Relaxed structures from a DFT study of F at the coincidence interface of Ru(0001) with O-terminated α-quartz SiO2(0001)

They can include metastable forms and reference structures, such as a clean host or a free molecule. Learned potentials proposed many of the starting structures, and made any amorphous part.

A slab (FO48Ru91Si20), relaxed in r2SCAN with the first 25 atoms held:
160
Lattice="9.4652 2.342 0 -6.7608 7.0261 0 0 0 37.14" pbc="T T F"
Si 2.09 1.326 15.209
Si 6.592 3.058 15.228
Si 3.557 6.033 15.206
Si -1.089 5.077 15.303
O 6.552 4.449 16.041
O 3.452 4.636 15.992
O 1.813 2.608 16.143
O -4.709 7.048 16.205
O 6.249 1.89 16.342
O -1.665 6.231 16.326
O 3.222 7.204 16.305
O -0.812 3.856 16.372
Ru -3.401 7.061 17.901
Ru -0.624 2.4 18.028
Ru 2.076 2.408 18.04
Ru 4.856 2.367 17.996
Ru -1.95 4.682 17.99
Ru 0.694 4.678 18.018
Ru 3.458 4.68 17.973
Ru 6.185 4.686 17.969
Ru 2.101 7.044 17.993
Ru -5.979 7.071 17.987
Ru -0.599 7.055 17.959
Ru 4.692 7.06 17.988
Ru 7.449 2.318 18.052
O -1.027 1.631 6.492
O 3.564 2.667 6.599
O -4.173 4.885 6.568
O 0.581 6.057 6.554
O -0.003 7.23 7.494
O -1.491 2.722 7.585
O 3.098 3.803 7.644
O -4.784 6.003 7.559
Si -0.612 1.43 8.043
Si 4.043 2.576 8.143
Si -3.844 4.814 8.148
Si 0.9 6.043 8.139
O 0.887 1.579 8.554
O 5.555 2.833 8.571
O -2.419 5.199 8.748
O 2.343 6.383 8.729
O 8.147 2.682 8.991
O 4.933 6.061 9.119
O 3.42 1.504 9.175
O 0.186 5.007 9.15
Si 6.693 2.539 9.671
Si 1.92 1.338 9.763
Si -1.274 4.868 9.828
Si 3.468 5.969 9.802
O -0.184 8.071 10.272
O -1.436 3.366 10.398
O 3.211 4.477 10.375
O -4.976 6.907 10.441
O 1.648 2.445 10.914
O 6.553 3.591 10.895
O -1.412 5.906 11.066
O 3.398 6.966 11.069
Si 2.361 3.742 11.548
Si -2.2 2.536 11.559
Si -0.808 7.319 11.561
Si -5.543 6.021 11.674
O 1.246 4.708 12.206
O -1.98 8.203 12.214
O 6.138 5.781 12.27
O 2.643 9.061 12.371
O -1.114 2.089 12.663
O 3.359 3.32 12.731
O -4.343 5.784 12.746
O 0.355 7.097 12.667
Si 1.145 5.861 13.339
Si -0.416 0.858 13.432
Si 4.316 2.203 13.368
Si -3.561 4.537 13.432
O 2.6 6.241 13.905
O 0.984 1.334 14.049
O 5.572 2.99 13.991
O -2.129 4.922 14.083
O 3.551 1.375 14.518
O 8.068 2.717 14.623
O 5.039 6.295 14.644
O 0.336 5.393 14.655
Ru -0.611 0.801 20.036
Ru 2.095 0.8 20.028
Ru -1.986 3.145 20.041
Ru 3.448 3.147 20.046
Ru -3.329 5.505 20.004
Ru -0.629 5.506 20.026
Ru 2.084 5.486 20.019
Ru 4.794 5.492 20.019
Ru -1.967 7.825 20.02
Ru 3.419 7.838 20.049
Ru 0.734 3.143 20.063
Ru 6.14 3.169 20.054
Ru 0.732 7.831 20.069
Ru -0.624 2.37 22.182
Ru 2.092 2.37 22.174
Ru 4.784 2.37 22.172
Ru 7.498 2.38 22.186
Ru -1.985 4.717 22.16
Ru 0.738 4.718 22.169
Ru 3.437 4.715 22.173
Ru 6.129 4.725 22.177
Ru 2.083 7.048 22.174
Ru -6.029 7.063 22.18
Ru -3.321 7.057 22.166
Ru -0.624 7.056 22.168
Ru 4.79 7.054 22.168
Ru -0.619 0.811 24.319
Ru 2.086 0.809 24.323
Ru -1.972 3.154 24.319
Ru 0.73 3.153 24.322
Ru 3.437 3.155 24.319
Ru 6.139 3.153 24.318
Ru -3.327 5.498 24.316
Ru -0.624 5.495 24.312
Ru 2.085 5.494 24.32
Ru 4.787 5.498 24.318
Ru -1.974 7.836 24.32
Ru 0.73 7.838 24.319
Ru 3.437 7.836 24.322
Ru 0.73 4.716 26.448
Ru -0.621 7.058 26.445
Ru -0.623 2.372 26.45
Ru 2.087 2.376 26.454
Ru 4.786 2.372 26.454
Ru 7.494 2.37 26.458
Ru -1.972 4.712 26.452
Ru 3.439 4.715 26.452
Ru 6.14 4.719 26.452
Ru -6.031 7.06 26.456
Ru -3.321 7.058 26.454
Ru 2.08 7.059 26.452
Ru 4.787 7.054 26.455
Ru -0.619 0.807 28.598
Ru 2.08 0.81 28.587
Ru 3.435 3.148 28.598
Ru -1.978 3.158 28.597
Ru 0.734 3.153 28.588
Ru 6.14 3.155 28.56
Ru -3.324 5.501 28.589
Ru -0.623 5.495 28.588
Ru 2.083 5.498 28.587
Ru 4.792 5.499 28.598
Ru -1.977 7.839 28.601
Ru 0.737 7.84 28.598
Ru 3.44 7.836 28.589
Ru -0.583 2.4 30.625
Ru 2.081 2.371 30.636
Ru 4.798 2.376 30.647
Ru 7.486 2.383 30.648
Ru -1.977 4.722 30.634
Ru 0.731 4.713 30.636
Ru 3.393 4.738 30.626
Ru 6.137 4.706 30.648
Ru -6.022 7.048 30.637
Ru -0.619 7.013 30.625
Ru -3.338 7.058 30.637
Ru 2.091 7.061 30.634
Ru 4.792 7.069 30.638
F 6.142 3.164 32.271

A slab (FO48Ru91Si20), relaxed in r2SCAN with the first 25 atoms held:
160
Lattice="9.4652 2.342 0 -6.7608 7.0261 0 0 0 37.14" pbc="T T F"
Si 2.09 1.326 15.209
Si 6.592 3.058 15.228
Si 3.557 6.033 15.206
Si -1.089 5.077 15.303
O 6.552 4.449 16.041
O 3.452 4.636 15.992
O 1.813 2.608 16.143
O -4.709 7.048 16.205
O 6.249 1.89 16.342
O -1.665 6.231 16.326
O 3.222 7.204 16.305
O -0.812 3.856 16.372
Ru -3.401 7.061 17.901
Ru -0.624 2.4 18.028
Ru 2.076 2.408 18.04
Ru 4.856 2.367 17.996
Ru -1.95 4.682 17.99
Ru 0.694 4.678 18.018
Ru 3.458 4.68 17.973
Ru 6.185 4.686 17.969
Ru 2.101 7.044 17.993
Ru -5.979 7.071 17.987
Ru -0.599 7.055 17.959
Ru 4.692 7.06 17.988
Ru 7.449 2.318 18.052
O -1.026 1.632 6.493
O 3.566 2.668 6.6
O -4.174 4.885 6.568
O 0.579 6.059 6.555
O -0.002 7.232 7.496
O -1.49 2.722 7.586
O 3.1 3.804 7.644
O -4.784 6.004 7.559
Si -0.612 1.43 8.043
Si 4.044 2.576 8.144
Si -3.844 4.814 8.148
Si 0.9 6.045 8.14
O 0.887 1.58 8.555
O 5.556 2.834 8.572
O -2.419 5.2 8.748
O 2.344 6.384 8.729
O 8.148 2.683 8.992
O 4.934 6.061 9.12
O 3.42 1.505 9.176
O 0.187 5.009 9.152
Si 6.694 2.539 9.672
Si 1.92 1.338 9.764
Si -1.274 4.869 9.828
Si 3.469 5.969 9.803
O -0.182 8.071 10.273
O -1.436 3.367 10.399
O 3.211 4.478 10.375
O -4.976 6.908 10.441
O 1.649 2.445 10.915
O 6.555 3.591 10.895
O -1.413 5.908 11.066
O 3.398 6.967 11.069
Si 2.361 3.743 11.548
Si -2.2 2.537 11.56
Si -0.808 7.32 11.562
Si -5.543 6.021 11.674
O 1.246 4.71 12.205
O -1.981 8.206 12.212
O 6.137 5.781 12.27
O 2.643 9.062 12.37
O -1.114 2.091 12.664
O 3.358 3.322 12.732
O -4.343 5.785 12.746
O 0.353 7.097 12.669
Si 1.144 5.861 13.339
Si -0.417 0.859 13.432
Si 4.316 2.204 13.368
Si -3.561 4.538 13.432
O 2.6 6.241 13.905
O 0.984 1.334 14.049
O 5.572 2.991 13.991
O -2.129 4.923 14.083
O 3.551 1.375 14.517
O 8.067 2.718 14.623
O 5.039 6.296 14.644
O 0.337 5.392 14.655
Ru -0.61 0.801 20.036
Ru 2.095 0.8 20.029
Ru -1.986 3.145 20.04
Ru 3.448 3.147 20.046
Ru -3.328 5.505 20.005
Ru -0.628 5.506 20.026
Ru 2.084 5.486 20.018
Ru 4.795 5.492 20.02
Ru -1.967 7.825 20.019
Ru 3.419 7.839 20.048
Ru 0.733 3.143 20.063
Ru 6.14 3.169 20.056
Ru 0.732 7.831 20.069
Ru -0.624 2.37 22.185
Ru 2.092 2.371 22.174
Ru 4.783 2.37 22.172
Ru 7.498 2.381 22.184
Ru -1.984 4.717 22.16
Ru 0.738 4.718 22.169
Ru 3.438 4.716 22.176
Ru 6.129 4.725 22.177
Ru 2.083 7.047 22.174
Ru -6.028 7.064 22.179
Ru -3.32 7.058 22.165
Ru -0.624 7.056 22.171
Ru 4.79 7.054 22.167
Ru -0.619 0.812 24.318
Ru 2.086 0.809 24.323
Ru -1.971 3.155 24.317
Ru 0.731 3.155 24.323
Ru 3.437 3.155 24.32
Ru 6.14 3.154 24.323
Ru -3.326 5.498 24.314
Ru -0.623 5.496 24.312
Ru 2.085 5.495 24.322
Ru 4.788 5.499 24.319
Ru -1.973 7.836 24.318
Ru 0.731 7.839 24.317
Ru 3.436 7.836 24.32
Ru -1.972 4.714 26.447
Ru 0.731 4.717 26.448
Ru -3.322 7.058 26.449
Ru 4.786 7.06 26.448
Ru -0.621 2.371 26.458
Ru 2.083 2.375 26.45
Ru 4.793 2.375 26.455
Ru 7.493 2.373 26.456
Ru 3.437 4.715 26.454
Ru 6.142 4.714 26.454
Ru -6.031 7.059 26.457
Ru -0.618 7.06 26.453
Ru 2.082 7.061 26.453
Ru -0.624 0.809 28.593
Ru 2.086 0.81 28.594
Ru -1.973 3.158 28.585
Ru 0.731 3.156 28.593
Ru 3.437 3.152 28.592
Ru 6.146 3.152 28.595
Ru -3.324 5.497 28.589
Ru -0.623 5.498 28.594
Ru 2.086 5.498 28.591
Ru 4.791 5.499 28.593
Ru -1.973 7.837 28.587
Ru 0.734 7.844 28.594
Ru 3.439 7.837 28.587
Ru -0.6 2.396 30.628
Ru 2.087 2.375 30.634
Ru 4.76 2.383 30.628
Ru -1.973 4.723 30.639
Ru 0.73 4.712 30.633
Ru 3.435 4.722 30.634
Ru 6.116 4.735 30.629
Ru -0.627 7.029 30.628
Ru 2.096 7.032 30.628
Ru -6 7.071 30.629
Ru -3.327 7.055 30.64
Ru 4.791 7.058 30.641
Ru 7.492 2.376 30.662
F 7.463 2.396 32.599
